Within rev-vdW-DF2, the Langmuir–Hinshelwood step cyclo[C(C)CHCHCHCH](a) + O(a) → cyclo[C(C)CCHCHCH](a) + OH(a) over Ru(0001) is found to have a C-H distance in the transition state (breaking bond) of 1.52 Å, a H-O distance in the transition state (forming bond) of 1.22 Å, a magnitude of the transition state's imaginary frequency (rigid slab) of 1512 cm-1, a net Bader charge on the adsorbate in the transition state of -1.56 e and a zero-point correction to the forward barrier of -0.17 eV.